{"compound": "NbPt₉Zn₂", "space_group": "P4/mmm", "system": "Li_Zn defect, 1 in 4", "method": "r2SCAN", "lattice parameter a [Å]": 3.922, "unit-cell edge length c [Å]": 11.68, "⟨d⟩ from the doped site to its 12 NNs [Å]": 2.760, "atomic volume change ΔΩ/Ω0 [%]": -0.503}
{"compound": "Ti3Pd", "space_group": "Pm-3n", "system": "Nb substituting for Ti, 1 in 24", "method": "r2SCAN", "lattice parameter a [Å]": 5.046, "⟨d⟩ from the doped site to its 14 NNs [Å]": 2.943, "atomic volume change ΔΩ/Ω0 [%]": 0.319}
{"compound": "Fe₆CoPt₂Ni", "space_group": "P4mm", "system": "Cu_Fe defect (next to 4 Fe and 8 Pt), 8.33% Cu", "method": "PBEsol", "lattice parameter a [Å]": 2.726, "unit-cell edge length c [Å]": 16.16, "⟨d⟩ from the doped site to its 12 NNs [Å]": 2.672, "atomic volume change ΔΩ/Ω0 [%]": -0.137}
{"compound": "GdV₂O₄", "space_group": "I4₁/amd", "method": "PBEsol", "remark": "not the ground state", "lattice parameter a [Å]": 6.735, "unit-cell edge length c [Å]": 6.779}
{"compound": "Cs2NaAuF6", "space_group": "I4/mmm", "system": "O substituting for F (6-fold site), 1 in 18", "method": "r2SCAN", "lattice parameter a [Å]": 6.061, "unit-cell edge length c [Å]": 9.903, "mean shortest interatomic distance from the doping site [Å]": 1.881, "atomic volume change ΔΩ/Ω0 [%]": 0.150}
{"compound": "In₂Ga₂Al₂P₃N₃", "space_group": "Pmm2", "method": "r2SCAN", "lattice parameter a [Å]": 3.685, "cell length b [Å]": 3.545, "unit-cell edge length c [Å]": 15.33, "ρ_calc [g/cm³]": 4.626, "mean nearest-neighbor separation [Å]": 2.122, "mean bond length at the N site for 4-fold coordination [Å]": 2.092}
{"compound": "TiMnCu4In2", "space_group": "P4/mmm", "system": "Hf substituting for Ti, 1 in 4", "method": "PBEsol", "lattice parameter a [Å]": 4.373, "unit-cell edge length c [Å]": 6.103, "⟨d⟩ from the doped site to its 8 NNs [Å]": 2.711, "atomic volume change ΔΩ/Ω0 [%]": 1.106}
{"compound": "2H-NbSe2", "space_group": "P63/mmc", "system": "S substituting for Se, 1 in 16", "method": "r2SCAN+D3(BJ)", "lattice parameter a [Å]": 3.459, "unit-cell edge length c [Å]": 12.47, "⟨d⟩ from the doped site to its 3 NNs [Å]": 2.444, "atomic volume change ΔΩ/Ω0 [%]": -0.749}